Relaxed structures from a DFT study of interstitial N at the coherent twin boundary on (111) in Au (Fm-3m)

They can include metastable forms, forms that only their symmetry keeps from distorting, and reference structures, such as a clean host or a free molecule. Many lattices were held, and may come from another functional. Learned potentials proposed many of the starting structures, and made any amorphous part.

A periodic cell with the fault and a point defect at one site (168 Au and 1 N atoms), relaxed in r2SCAN:
169
Lattice="8.7537 -5.054 0 0 10.108 0 0 0 33.4169" pbc="T T T"
Au 8.752 -3.374 2.317
Au 7.282 -0.876 2.318
Au 4.354 -0.82 2.318
Au 8.752 1.618 2.272
Au 2.971 1.714 2.272
Au 5.866 1.688 2.318
Au 1.468 4.178 2.318
Au 4.396 4.234 2.318
Au 7.295 4.21 2.317
Au 2.884 6.742 2.318
Au 5.779 6.768 2.272
Au 1.455 9.264 2.317
Au 8.752 -1.735 4.722
Au 5.749 -1.64 4.721
Au 7.294 0.742 4.721
Au 4.459 0.889 4.721
Au 1.683 0.97 4.653
Au 8.752 3.105 4.653
Au 3.001 3.414 4.721
Au 5.875 3.39 4.722
Au 1.456 5.796 4.721
Au 4.291 5.943 4.721
Au 7.067 6.024 4.653
Au 2.875 8.444 4.722
N 8.752 5.051 5.374
Au 5.834 -0.003 7.148
Au 8.752 -0.041 7.137
Au 4.408 2.543 7.137
Au 2.916 5.051 7.148
Au 4.342 7.597 7.137
Au 7.265 -2.52 7.159
Au 2.939 0.017 7.159
Au 1.485 2.534 7.159
Au 7.299 2.495 7.159
Au 5.811 5.071 7.159
Au 1.451 7.549 7.159
Au 8.752 5.051 7.449
Au 5.808 -1.682 9.544
Au 8.752 -1.716 9.536
Au 7.301 0.814 9.544
Au 4.393 0.859 9.544
Au 2.942 3.372 9.544
Au 5.859 3.381 9.536
Au 1.449 5.868 9.544
Au 4.357 5.913 9.544
Au 2.891 8.435 9.536
Au 1.494 0.861 9.633
Au 8.752 3.323 9.633
Au 7.255 5.915 9.633
Au 7.291 -0.857 11.919
Au 4.366 -0.838 11.919
Au 5.845 1.686 11.919
Au 1.459 4.197 11.919
Au 4.384 4.216 11.919
Au 2.905 6.74 11.919
Au 8.752 -3.366 11.969
Au 2.939 1.695 11.952
Au 8.752 1.655 11.952
Au 7.288 4.206 11.969
Au 5.811 6.749 11.952
Au 1.462 9.26 11.969
Au 7.285 -2.528 14.319
Au 2.921 0.003 14.319
Au 5.834 -0.003 14.295
Au 8.752 -0.017 14.311
Au 1.465 2.526 14.319
Au 4.388 2.532 14.311
Au 7.295 2.517 14.319
Au 2.916 5.051 14.295
Au 5.828 5.057 14.319
Au 8.752 5.051 14.331
Au 1.455 7.571 14.319
Au 4.362 7.585 14.311
Au 5.831 -1.685 16.687
Au 8.752 -1.691 16.692
Au 1.459 0.841 16.697
Au 4.379 0.84 16.687
Au 7.292 0.836 16.687
Au 2.919 3.369 16.687
Au 5.837 3.368 16.692
Au 8.752 3.365 16.697
Au 1.458 5.89 16.687
Au 4.371 5.894 16.687
Au 7.291 5.894 16.697
Au 2.913 8.422 16.692
Au 8.752 -3.372 19.073
Au 4.375 -0.845 19.066
Au 7.293 -0.845 19.066
Au 2.917 1.683 19.066
Au 5.834 1.682 19.066
Au 8.752 1.68 19.066
Au 1.457 4.209 19.066
Au 4.375 4.209 19.066
Au 7.292 4.209 19.073
Au 2.916 6.736 19.066
Au 5.832 6.737 19.066
Au 1.457 9.263 19.073
Au 7.291 -2.53 21.444
Au 2.917 -0.001 21.444
Au 5.834 -0.003 21.442
Au 8.752 -0.006 21.447
Au 1.459 2.524 21.444
Au 4.378 2.526 21.447
Au 7.294 2.523 21.444
Au 2.916 5.051 21.442
Au 5.833 5.053 21.444
Au 8.752 5.051 21.447
Au 1.456 7.577 21.444
Au 4.372 7.58 21.447
Au 5.835 -1.686 23.833
Au 8.752 -1.689 23.834
Au 1.457 0.84 23.833
Au 4.376 0.838 23.833
Au 7.291 0.84 23.833
Au 2.915 3.368 23.833
Au 5.835 3.367 23.834
Au 8.752 3.367 23.833
Au 1.459 5.894 23.833
Au 4.374 5.892 23.833
Au 7.293 5.894 23.833
Au 2.915 8.421 23.834
Au 7.292 -2.529 26.221
Au 2.917 -0.002 26.221
Au 5.834 -0.003 26.225
Au 8.752 -0.003 26.22
Au 1.458 2.525 26.221
Au 4.375 2.524 26.22
Au 7.293 2.523 26.221
Au 2.916 5.051 26.225
Au 5.833 5.052 26.221
Au 8.752 5.051 26.218
Au 1.457 7.577 26.221
Au 4.375 7.578 26.22
Au 8.752 -3.374 28.595
Au 4.374 -0.846 28.598
Au 7.294 -0.846 28.598
Au 2.915 1.681 28.599
Au 5.834 1.683 28.598
Au 8.752 1.683 28.599
Au 1.456 4.208 28.598
Au 4.376 4.208 28.598
Au 7.294 4.21 28.595
Au 2.916 6.737 28.598
Au 5.835 6.735 28.599
Au 1.456 9.264 28.595
Au 5.835 -1.686 30.973
Au 8.752 -1.69 30.972
Au 1.454 0.838 30.976
Au 4.375 0.838 30.973
Au 7.291 0.84 30.973
Au 2.915 3.368 30.973
Au 5.836 3.368 30.972
Au 8.752 3.37 30.976
Au 1.459 5.894 30.973
Au 4.374 5.892 30.973
Au 7.296 5.892 30.976
Au 2.913 8.422 30.972
Au 7.29 -2.532 33.346
Au 2.916 0.001 33.346
Au 8.752 -0.02 33.339
Au 1.46 2.522 33.346
Au 4.39 2.533 33.339
Au 7.296 2.523 33.346
Au 5.834 5.055 33.346
Au 1.454 7.577 33.346
Au 4.36 7.587 33.339
Au 5.834 -0.003 33.358
Au 2.916 5.051 33.358
Au 8.752 5.051 33.368

A periodic cell with the fault and a point defect at one site (168 Au and 1 N atoms), relaxed in r2SCAN:
169
Lattice="8.7537 -5.054 0 0 10.108 0 0 0 33.4169" pbc="T T T"
Au 2.917 1.683 2.045
Au 8.738 -3.385 2.323
Au 4.394 -0.85 2.323
Au 7.318 -0.858 2.339
Au 5.849 1.669 2.323
Au 8.752 1.683 2.329
Au 1.462 4.229 2.323
Au 4.371 4.229 2.323
Au 7.269 4.196 2.339
Au 5.835 6.737 2.329
Au 2.917 6.765 2.339
Au 1.439 9.258 2.323
N 2.917 1.683 4.122
Au 5.913 -1.735 4.749
Au 2.917 -1.648 4.747
Au 7.374 0.797 4.749
Au 0.032 3.348 4.747
Au 5.801 3.348 4.747
Au 8.674 3.319 4.749
Au 7.213 5.851 4.749
Au 1.455 5.986 4.749
Au 4.378 5.986 4.749
Au 1.23 0.709 4.831
Au 4.603 0.709 4.831
Au 2.917 3.63 4.831
Au 7.313 -2.551 7.167
Au 4.385 -2.501 7.167
Au 2.917 -0.002 7.171
Au 5.891 -0.035 7.211
Au 1.458 2.525 7.171
Au 4.375 2.525 7.171
Au 7.274 2.503 7.167
Au 0.028 5.046 7.167
Au 5.805 5.046 7.167
Au 8.696 5.019 7.211
Au 2.917 5.117 7.211
Au 1.448 7.607 7.167
Au 1.457 0.84 9.546
Au 4.376 0.84 9.546
Au 2.917 3.368 9.546
Au 5.84 -1.693 9.572
Au 8.749 -1.685 9.561
Au 7.302 0.838 9.572
Au 5.838 3.369 9.561
Au 8.747 3.361 9.572
Au 1.455 5.902 9.572
Au 4.378 5.902 9.572
Au 7.285 5.892 9.572
Au 2.917 8.417 9.561
Au 1.459 -0.84 11.932
Au 4.374 -0.84 11.932
Au 7.296 -0.846 11.945
Au 0.003 1.682 11.932
Au 2.917 1.683 11.925
Au 5.83 1.682 11.932
Au 8.752 1.683 11.947
Au 1.46 4.206 11.932
Au 4.373 4.206 11.932
Au 7.291 4.208 11.945
Au 2.917 6.739 11.945
Au 5.835 6.737 11.947
Au 4.376 -2.525 14.314
Au 7.297 -2.531 14.314
Au 2.917 0 14.311
Au 5.834 -0.001 14.311
Au 1.459 2.524 14.311
Au 4.374 2.524 14.311
Au 7.29 2.523 14.314
Au 0.002 5.05 14.314
Au 2.917 5.051 14.311
Au 5.831 5.05 14.314
Au 1.458 7.583 14.314
Au 0 10.106 14.311
Au 5.836 -1.687 16.688
Au 1.457 0.84 16.688
Au 4.376 0.84 16.688
Au 7.294 0.839 16.688
Au 0 3.367 16.69
Au 2.917 3.368 16.688
Au 5.834 3.367 16.69
Au 8.751 3.367 16.688
Au 1.458 5.895 16.688
Au 4.375 5.895 16.688
Au 7.293 5.893 16.688
Au 2.917 8.422 16.69
Au 4.376 -0.843 19.064
Au 7.294 -0.845 19.065
Au -0.001 1.682 19.064
Au 2.917 1.683 19.064
Au 5.834 1.682 19.064
Au 8.752 1.683 19.063
Au 1.459 4.21 19.064
Au 4.375 4.21 19.064
Au 7.293 4.209 19.065
Au 2.917 6.737 19.065
Au 5.835 6.737 19.063
Au 1.457 9.265 19.064
Au 7.293 -2.53 21.44
Au 2.917 -0.003 21.439
Au 5.835 -0.002 21.44
Au 8.753 -0.001 21.44
Au 1.457 2.525 21.439
Au 4.376 2.525 21.439
Au 7.294 2.524 21.44
Au 2.917 5.053 21.44
Au 5.834 5.053 21.44
Au 8.752 5.052 21.44
Au 1.457 7.579 21.44
Au 4.377 7.579 21.44
Au 5.834 -1.686 23.828
Au 8.753 -1.687 23.826
Au 1.458 0.84 23.823
Au 4.376 0.84 23.823
Au 7.293 0.841 23.828
Au 2.917 3.367 23.823
Au 5.834 3.367 23.826
Au 1.458 5.893 23.828
Au 4.376 5.893 23.828
Au 7.294 5.895 23.828
Au 0 8.422 23.828
Au 2.917 8.421 23.826
Au 7.291 -2.528 26.214
Au 0.002 0 26.213
Au 2.917 -0.004 26.209
Au 5.831 0 26.213
Au 8.751 0 26.214
Au 1.456 2.526 26.209
Au 4.377 2.526 26.209
Au 7.296 2.526 26.214
Au 2.917 5.048 26.213
Au 5.836 5.054 26.214
Au 1.457 7.576 26.214
Au 4.376 7.576 26.214
Au 8.748 -3.367 28.585
Au 4.374 -0.85 28.585
Au 7.285 -0.84 28.589
Au 2.917 1.683 28.578
Au 5.839 1.687 28.585
Au 8.752 1.683 28.598
Au 1.452 4.211 28.585
Au 4.381 4.211 28.585
Au 7.302 4.214 28.589
Au 2.917 6.727 28.589
Au 5.835 6.737 28.598
Au 1.459 9.258 28.585
Au 1.451 0.836 30.941
Au 4.382 0.836 30.941
Au 2.917 3.375 30.941
Au 7.297 -4.208 30.977
Au 5.828 -1.686 30.977
Au 8.734 -1.676 30.954
Au 7.29 0.846 30.977
Au 5.853 3.378 30.954
Au 1.455 5.888 30.977
Au 4.378 5.888 30.977
Au 0.005 8.422 30.977
Au 2.917 8.4 30.954
Au 2.917 -0.041 33.275
Au 1.423 2.545 33.275
Au 4.41 2.545 33.275
Au 7.284 -2.524 33.359
Au 0.001 -0.001 33.359
Au 5.832 -0.001 33.359
Au 8.743 0.003 33.359
Au 7.303 2.53 33.359
Au 2.917 5.049 33.359
Au 5.843 5.057 33.359
Au 1.457 7.568 33.359
Au 4.376 7.568 33.359

A periodic cell with the fault and a point defect at one site (168 Au and 1 N atoms), relaxed in r2SCAN:
169
Lattice="8.7537 -5.054 0 0 10.108 0 0 0 33.4169" pbc="T T T"
Au 5.838 -3.368 2.366
Au 1.46 -0.843 2.366
Au 4.378 -0.841 2.367
Au 7.296 -0.843 2.366
Au 0 1.686 2.366
Au 2.918 1.685 2.369
Au 5.838 1.685 2.369
Au 1.461 4.212 2.367
Au 4.378 4.214 2.369
Au 7.295 4.212 2.367
Au 0.002 6.74 2.366
Au 2.918 6.74 2.366
Au 7.294 -4.21 4.742
Au 2.918 -1.682 4.742
Au 5.838 -1.682 4.742
Au 1.46 0.843 4.742
Au 4.378 0.843 4.742
Au 7.295 0.843 4.742
Au 0.002 3.369 4.742
Au 2.919 3.37 4.742
Au 5.837 3.37 4.742
Au 1.462 5.898 4.742
Au 4.378 5.897 4.742
Au 0.001 8.423 4.742
Au 4.378 -2.525 7.128
Au 7.296 -2.526 7.131
Au 0 0 7.128
Au 2.918 0.001 7.129
Au 5.837 0.001 7.129
Au 1.46 2.527 7.129
Au 4.378 2.528 7.128
Au 7.296 2.527 7.129
Au 0.002 5.054 7.128
Au 2.919 5.055 7.129
Au 5.837 5.055 7.129
Au 1.46 7.582 7.131
Au 7.295 -4.211 9.517
Au 2.918 -1.683 9.517
Au 5.837 -1.683 9.517
Au 1.46 0.843 9.516
Au 4.378 0.843 9.513
Au 7.296 0.843 9.516
Au 0.002 3.369 9.517
Au 2.919 3.37 9.513
Au 5.837 3.37 9.513
Au 1.461 5.897 9.517
Au 4.378 5.897 9.516
Au 0 8.423 9.517
Au 5.838 -3.367 11.892
Au 1.459 -0.843 11.892
Au 4.378 -0.838 11.891
Au 7.297 -0.843 11.892
Au -0.001 1.686 11.892
Au 2.918 1.685 11.889
Au 5.838 1.685 11.889
Au 1.463 4.211 11.891
Au 4.378 4.214 11.889
Au 7.293 4.211 11.891
Au 0.003 6.74 11.892
Au 2.918 6.741 11.892
Au 4.378 -2.521 14.267
Au 7.296 -2.526 14.274
Au 2.915 -0.001 14.265
Au 5.841 -0.001 14.265
Au 1.457 2.525 14.265
Au 4.378 2.528 14.259
Au 7.299 2.525 14.265
Au 0.005 5.053 14.267
Au 2.92 5.059 14.265
Au 5.836 5.059 14.265
Au 8.751 5.053 14.267
Au 1.46 7.582 14.274
Au 1.45 0.838 16.639
Au 4.378 0.838 16.625
Au 7.306 0.838 16.639
Au 2.914 3.373 16.625
Au 5.841 3.373 16.625
Au 4.378 5.908 16.639
Au 2.918 -1.68 16.65
Au 5.838 -1.68 16.65
Au 0.003 3.367 16.65
Au 8.752 3.367 16.65
Au 1.464 5.897 16.65
Au 7.292 5.897 16.65
Au 5.837 -3.361 19.03
Au 8.748 -3.372 19.03
Au 4.378 -0.842 19.029
Au 7.303 -0.845 19.03
Au 2.903 1.676 18.978
Au 5.853 1.676 18.978
Au 1.46 4.213 19.029
Au 4.378 4.231 18.978
Au 7.296 4.213 19.029
Au 0.008 6.736 19.03
Au 2.919 6.747 19.03
Au 1.453 9.263 19.03
Au 4.378 2.528 21.238
Au 7.296 -2.526 21.42
Au 0.016 0.01 21.426
Au 2.911 -0.017 21.4
Au 5.844 -0.017 21.4
Au 8.74 0.01 21.426
Au 1.441 2.53 21.4
Au 7.315 2.53 21.4
Au 2.907 5.07 21.4
Au 5.849 5.07 21.4
Au 1.46 7.582 21.42
Au 4.378 7.564 21.426
N 4.378 2.528 23.361
Au 4.378 0.508 23.844
Au 1.506 0.87 23.845
Au 7.25 0.87 23.845
Au 2.628 3.538 23.844
Au 6.128 3.538 23.844
Au 4.378 5.844 23.845
Au 7.412 -4.147 23.862
Au 5.834 -1.816 23.862
Au 8.642 -1.615 23.862
Au 1.344 5.961 23.862
Au 2.922 8.292 23.862
Au 0.114 8.493 23.862
Au 7.296 -2.526 26.292
Au 0.006 0.004 26.279
Au 2.914 0.009 26.276
Au 5.842 0.009 26.276
Au 8.75 0.004 26.279
Au 1.465 2.52 26.276
Au 4.378 2.528 26.325
Au 7.291 2.52 26.276
Au 2.929 5.055 26.276
Au 5.827 5.055 26.276
Au 1.46 7.582 26.292
Au 4.378 7.576 26.279
Au 4.378 -0.841 28.65
Au 1.46 4.212 28.65
Au 7.295 4.212 28.65
Au 5.837 -3.365 28.657
Au 8.752 -3.37 28.657
Au 7.299 -0.843 28.657
Au 2.912 1.682 28.671
Au 5.844 1.682 28.671
Au 4.378 4.221 28.671
Au 0.004 6.738 28.657
Au 2.919 6.743 28.657
Au 1.457 9.265 28.657
Au 2.919 -1.681 31.031
Au 5.837 -1.681 31.031
Au 1.458 0.842 31.033
Au 4.378 0.842 31.035
Au 7.298 0.842 31.033
Au 0.003 3.369 31.031
Au 2.918 3.371 31.035
Au 5.838 3.371 31.035
Au 8.753 3.369 31.031
Au 1.462 5.896 31.031
Au 4.378 5.899 31.033
Au 7.294 5.896 31.031
Au 4.378 -2.526 33.406
Au 7.296 -2.526 33.404
Au 0.001 0.001 33.406
Au 2.919 0.002 33.409
Au 5.836 0.002 33.409
Au 1.461 2.528 33.409
Au 4.378 2.528 33.412
Au 7.295 2.528 33.409
Au 0.001 5.055 33.406
Au 2.919 5.054 33.409
Au 5.836 5.054 33.409
Au 1.46 7.582 33.404

A periodic cell with the fault and a point defect at one site (168 Au and 1 N atoms), relaxed in r2SCAN:
169
Lattice="8.7537 -5.054 0 0 10.108 0 0 0 33.4169" pbc="T T T"
Au 4.393 -2.535 0.018
Au 7.298 -2.522 0.016
Au 0.001 0.001 -0.001
Au 2.92 -0.003 0.016
Au 5.836 0.001 0.001
Au 1.456 2.532 0.016
Au 4.362 2.519 0.018
Au 7.29 2.529 0.016
Au 0.001 5.074 0.018
Au 2.918 5.055 0.001
Au 5.835 5.051 0.016
Au 1.464 7.583 0.016
Au 5.839 -3.369 2.388
Au 1.458 -0.84 2.385
Au 4.379 -0.841 2.387
Au 7.294 -0.84 2.387
Au 0.001 1.684 2.385
Au 2.916 1.685 2.388
Au 5.836 1.684 2.387
Au 1.461 4.214 2.387
Au 4.376 4.213 2.387
Au 7.297 4.214 2.385
Au 0.001 6.743 2.388
Au 2.919 6.738 2.387
Au 7.296 -4.211 4.762
Au 2.918 -1.683 4.759
Au 5.837 -1.684 4.761
Au 1.459 0.843 4.762
Au 4.377 0.844 4.761
Au 7.296 0.844 4.761
Au 0.001 3.37 4.759
Au 2.918 3.37 4.761
Au 5.837 3.371 4.759
Au 1.459 5.898 4.761
Au 4.378 5.898 4.761
Au 0.001 8.426 4.762
Au 4.377 -2.526 7.148
Au 7.295 -2.525 7.148
Au 0.001 0.001 7.15
Au 2.919 0.001 7.148
Au 5.836 0.001 7.145
Au 1.459 2.529 7.148
Au 4.378 2.528 7.148
Au 7.295 2.528 7.148
Au 0.001 5.055 7.148
Au 2.918 5.055 7.145
Au 5.836 5.055 7.148
Au 1.46 7.582 7.148
Au 7.294 -4.21 9.534
Au 2.917 -1.682 9.534
Au 5.837 -1.682 9.534
Au 1.46 0.844 9.534
Au 4.378 0.843 9.534
Au 7.294 0.844 9.534
Au 0.001 3.368 9.534
Au 2.918 3.372 9.534
Au 5.838 3.372 9.534
Au 1.461 5.898 9.534
Au 4.377 5.897 9.534
Au 0.001 8.423 9.534
Au 5.836 -3.368 11.91
Au 1.46 -0.841 11.909
Au 4.378 -0.841 11.91
Au 7.295 -0.84 11.91
Au 0.001 1.686 11.909
Au 2.919 1.686 11.91
Au 5.836 1.685 11.91
Au 1.46 4.214 11.91
Au 4.377 4.213 11.91
Au 7.295 4.213 11.909
Au 0.001 6.74 11.91
Au 2.919 6.739 11.91
Au 4.378 -2.526 14.288
Au 7.296 -2.525 14.285
Au 0.001 0.001 14.283
Au 2.919 0.001 14.285
Au 5.836 0.001 14.287
Au 1.459 2.529 14.285
Au 4.377 2.528 14.288
Au 7.295 2.529 14.285
Au 0.001 5.056 14.288
Au 2.918 5.055 14.287
Au 5.836 5.055 14.285
Au 1.46 7.583 14.285
Au 7.295 -4.21 16.659
Au 2.918 -1.683 16.661
Au 5.839 -1.683 16.661
Au 1.46 0.844 16.659
Au 4.377 0.842 16.661
Au 7.294 0.845 16.661
Au 0.001 3.37 16.661
Au 2.916 3.371 16.661
Au 5.837 3.371 16.661
Au 1.461 5.899 16.661
Au 4.378 5.896 16.661
Au 0.001 8.425 16.659
Au 5.836 -3.368 19.036
Au 1.463 -0.843 19.032
Au 4.382 -0.844 19.039
Au 7.296 -0.835 19.039
Au 0.001 1.69 19.032
Au 2.919 1.686 19.036
Au 5.831 1.683 19.039
Au 1.459 4.219 19.039
Au 4.373 4.21 19.039
Au 7.292 4.211 19.032
Au 0.001 6.74 19.036
Au 2.924 6.737 19.039
Au 4.38 -2.527 21.424
Au 7.295 -2.514 21.404
Au 0.001 0.001 21.383
Au 2.929 -0.004 21.404
Au 5.836 0.001 21.422
Au 1.46 2.54 21.404
Au 4.375 2.527 21.424
Au 7.285 2.522 21.404
Au 5.826 5.05 21.404
Au 0.001 5.058 21.424
Au 2.918 5.055 21.422
Au 1.469 7.576 21.404
Au 7.268 -4.194 23.739
Au 1.487 0.86 23.739
Au 0.001 8.393 23.739
Au 2.921 -1.685 23.82
Au 5.83 -1.679 23.814
Au 4.384 0.847 23.814
Au 7.295 0.836 23.814
Au 0.001 3.373 23.82
Au 2.925 3.375 23.814
Au 5.834 3.369 23.82
Au 1.46 5.89 23.814
Au 4.37 5.901 23.814
Au 0.001 0.001 25.941
Au 4.4 -2.539 26.225
Au 7.299 -2.507 26.21
Au 2.933 -0.011 26.21
Au 5.836 0.001 26.211
Au 1.456 2.547 26.21
Au 4.355 2.515 26.225
Au 7.277 2.522 26.21
Au 5.822 5.043 26.21
Au 0.001 5.081 26.225
Au 2.918 5.055 26.211
Au 1.478 7.576 26.21
N 0.001 0.001 28.012
Au 5.863 -3.383 28.634
Au 4.454 -0.878 28.633
Au 7.289 -0.756 28.633
Au 5.766 1.638 28.633
Au 2.892 1.671 28.634
Au 4.301 4.176 28.633
Au 1.466 4.298 28.633
Au 2.989 6.692 28.633
Au 0.001 6.77 28.634
Au 1.684 -0.971 28.727
Au 0.001 1.945 28.727
Au 7.071 4.083 28.727
Au 5.867 -1.688 31.04
Au 4.358 0.82 31.04
Au 7.285 0.873 31.04
Au 2.888 3.366 31.04
Au 1.47 5.926 31.04
Au 4.397 5.874 31.04
Au 7.293 -4.209 31.052
Au 2.976 -1.717 31.091
Au 1.461 0.845 31.052
Au 5.779 3.337 31.091
Au 0.001 3.437 31.091
Au 0.001 8.422 31.052

A periodic cell with the fault and a point defect at one site (168 Au and 1 N atoms), relaxed in r2SCAN:
169
Lattice="8.7537 -5.054 0 0 10.108 0 0 0 33.4169" pbc="T T T"
Au 2.952 -0.018 0.074
Au 1.459 2.568 0.074
Au 8.72 5.036 0.074
Au 5.839 -3.372 2.374
Au 8.747 -3.363 2.408
Au 4.393 -0.85 2.395
Au 7.3 -0.841 2.374
Au 2.926 1.691 2.408
Au 5.833 1.682 2.374
Au 8.752 1.691 2.374
Au 1.459 4.232 2.395
Au 4.372 4.213 2.374
Au 7.279 4.204 2.395
Au 2.92 6.745 2.374
Au 1.459 9.259 2.408
Au 2.923 -1.685 4.764
Au 5.842 -1.686 4.76
Au 1.459 0.844 4.77
Au 4.381 0.841 4.764
Au 7.295 0.844 4.752
Au 0.001 3.376 4.764
Au 2.918 3.376 4.764
Au 5.83 3.368 4.76
Au 8.75 3.369 4.764
Au 1.459 5.905 4.76
Au 4.377 5.898 4.752
Au 7.291 5.895 4.764
Au 4.378 -2.527 7.147
Au 7.296 -2.526 7.148
Au 5.838 0.002 7.147
Au 4.376 2.528 7.148
Au 7.294 2.527 7.147
Au 0 5.057 7.147
Au 2.919 5.057 7.147
Au 5.835 5.056 7.147
Au 1.459 7.584 7.148
Au 0 0.001 7.152
Au 2.919 0.001 7.152
Au 1.459 2.529 7.152
Au 7.295 -4.21 9.536
Au 2.918 -1.683 9.536
Au 5.836 -1.683 9.533
Au 1.459 0.844 9.537
Au 4.377 0.844 9.536
Au 7.295 0.844 9.534
Au 0 3.371 9.536
Au 2.918 3.371 9.536
Au 5.836 3.371 9.533
Au 1.459 5.898 9.533
Au 4.377 5.898 9.534
Au 0 8.425 9.536
Au 5.835 -3.367 11.91
Au 1.459 -0.841 11.91
Au 4.377 -0.841 11.911
Au 7.295 -0.84 11.91
Au 0 1.687 11.91
Au 2.919 1.687 11.91
Au 5.837 1.687 11.91
Au 1.459 4.213 11.911
Au 4.378 4.214 11.91
Au 7.295 4.213 11.911
Au 0 6.74 11.91
Au 2.918 6.74 11.91
Au 4.376 -2.527 14.287
Au 7.297 -2.526 14.286
Au 0.001 0.002 14.287
Au 2.918 0.002 14.287
Au 5.837 0.003 14.287
Au 8.753 0.002 14.287
Au 1.459 2.528 14.287
Au 4.376 2.528 14.286
Au 7.296 2.527 14.287
Au 2.92 5.056 14.287
Au 5.836 5.057 14.287
Au 1.459 7.585 14.286
Au 7.295 -4.21 16.662
Au 2.918 -1.683 16.662
Au 5.836 -1.683 16.66
Au 1.459 0.844 16.661
Au 4.377 0.844 16.662
Au 7.295 0.844 16.664
Au 0 3.371 16.662
Au 2.918 3.371 16.662
Au 5.836 3.371 16.66
Au 1.459 5.898 16.66
Au 4.377 5.898 16.664
Au 0.001 8.425 16.662
Au 5.837 -3.367 19.037
Au 1.459 -0.84 19.039
Au 4.375 -0.839 19.038
Au 7.295 -0.841 19.037
Au 0.001 1.686 19.039
Au 2.918 1.686 19.039
Au 5.835 1.687 19.037
Au 1.459 4.211 19.038
Au 4.377 4.212 19.037
Au 7.297 4.215 19.038
Au 0.001 6.741 19.037
Au 2.918 6.741 19.037
Au 4.376 -2.526 21.41
Au 7.295 -2.525 21.41
Au 0.002 0.003 21.418
Au 2.916 0.003 21.418
Au 5.836 0.003 21.41
Au 8.753 0.001 21.41
Au 1.459 2.526 21.418
Au 4.377 2.529 21.41
Au 7.296 2.528 21.41
Au 2.92 5.055 21.41
Au 5.836 5.057 21.41
Au 1.459 7.583 21.41
Au 7.293 -4.205 23.794
Au 5.823 -1.675 23.792
Au 8.748 -1.684 23.794
Au 1.459 0.844 23.812
Au 4.38 0.849 23.794
Au 7.295 0.844 23.809
Au 2.924 3.37 23.794
Au 5.85 3.379 23.792
Au 1.459 5.882 23.792
Au 4.377 5.898 23.809
Au 0.004 8.42 23.794
Au 2.915 8.42 23.794
Au 7.237 -2.492 26.149
Au 4.435 2.562 26.149
Au 1.459 7.516 26.149
Au -0.001 0.001 26.187
Au 2.919 0.001 26.187
Au 5.816 0.026 26.197
Au 8.743 -0.028 26.197
Au 1.459 2.53 26.187
Au 7.326 2.534 26.197
Au 2.929 5.026 26.197
Au 5.856 5.08 26.197
Au 4.346 7.588 26.197
Au 8.53 -3.238 28.515
Au 3.143 1.816 28.515
Au 1.459 9.008 28.515
Au 4.35 -0.825 28.603
Au 7.224 -0.793 28.603
Au 8.748 1.601 28.603
Au 5.913 1.724 28.603
Au 1.459 4.182 28.603
Au 7.322 4.229 28.603
Au 4.448 4.261 28.603
Au 2.924 6.655 28.603
Au 5.759 6.778 28.603
N 1.459 0.844 29.234
Au 7.28 -4.199 31.028
Au 5.816 -1.671 31.012
Au 8.737 -1.675 31.028
Au 7.295 0.844 31.023
Au 4.392 0.855 31.028
Au 2.935 3.379 31.028
Au 5.856 3.383 31.012
Au 1.459 5.875 31.012
Au 4.377 5.898 31.023
Au 0.002 8.407 31.028
Au 2.916 8.407 31.028
Au 1.459 0.844 31.307
Au 4.386 -2.531 33.41
Au 7.297 -2.526 33.408
Au 5.845 -0.003 33.41
Au 4.375 2.528 33.408
Au 7.286 2.523 33.41
Au 0 5.066 33.41
Au 2.918 5.066 33.41
Au 5.827 5.051 33.41
Au 1.459 7.585 33.408
